Calculated properties

AlAuEu [Pnma] | PBE+U | a-axis lattice constant 7.606 Å | b 4.692 Å | c-axis lattice parameter 7.856 Å
Zn2HfGeO6 [R3] | GGA-PBE | Debye temperature (elastic) 527.7 K
WNi [Pmm2] | GGA-PBE (remark: doubtful: it includes the strain energy of another functional's geometry) | heat of formation 0.11 eV/atom
Ga2AsBr [R3m], -1% biaxial strain in the (0001) plane | PBE0@PBE (remark: doubtful: the step to a band edge, which was taken from another method's bands, may not hold here) | calculated energy band gap 2.36 eV